Ru(0001) (clean surface), reaction Ru(EtCp)2 → C14H17Ru* + H* (by C-H scission; Ru(EtCp)2 = bis(ethylcyclopentadienyl)ruthenium) at a full inhibitor layer of hexafluoroacetylacetone (enol) (bound by Hhfac → C5HO2F6* + ½ H2; 2.5 per nm²), 1.57 nm² cell, gas at 10 Pa; transition-state theory on r2SCAN+rVV10 (remark: not checked against measurements; the inhibitors move aside, over an unknown barrier; with estimated vibrations); Arrhenius parameter E<sub>a</sub> for the rate constant from the adsorbed state at 250 °C 0.63 eV; log10(ν / s⁻¹) of the reaction out of the adsorbed state at 250 °C 12.8; log10 of the rate constant from the adsorbed state in s⁻¹ at 250 °C 6.7; log10(k<sub>rev</sub>/s⁻¹) at 250 °C 5.7; log10 of the reactive sticking coefficient at 250 °C -5.5
a-Al<sub>2</sub>O<sub>3</sub> with an OH site density of 7.2 sites/nm², reaction O-H* + Si2H6 → O-SiH3* + SiH4, 1.11 nm² cell, gas at 10 Pa; transition-state theory on rev-vdW-DF2//r2SCAN+rVV10 (remark: this method missed its lab check on sticking probabilities; includes a surface proton's move; one patch of a glass that a learned potential made; other bonds change too; the slab has a lower form); Arrhenius parameter E<sub>a</sub> for the rate constant from the adsorbed state at 250 °C 0.94 eV; log10 of the rate constant from the adsorbed state in s⁻¹ at 250 °C 2.6